First-principles data

compound, case, functional, remark, result
reaction Mo((CH3)3CN)2(N(CH3)2)2* → Mo((CH3)3CN)2(CH3NCH2)(N(CH3)2)* + H* on Mo(110), -, RPBE//rev-vdW-DF2, -, barrier height from the adsorbed reactant to the transition state 0.48 eV; transition-state energy relative to the gas-phase reactant 0.05 eV
dissociation of BN(C(CH3)(NCH3))(CH3)* into Me-amd* and B* on the Ir(111) surface, "Me-amd: N,N'-dimethylacetamidinate", r²SCAN+rVV10//rev-vdW-DF2, the same calculation in rev-vdW-DF2 missed its lab check, barrier height from the adsorbed reactant to the transition state 1.37 eV
elementary step CCO* + * → C2* + O* on Cu(111), -, rev-vdW-DF2, this method missed its lab check, barrier height from the adsorbed reactant to the transition state 3.09 eV
elementary step C2H4* + * → CH2CH* + H* on Rh(211), -, rev-vdW-DF2, this method missed its lab check, barrier height from the adsorbed reactant to the transition state 0.44 eV; transition-state energy relative to the gas-phase reactant -1.19 eV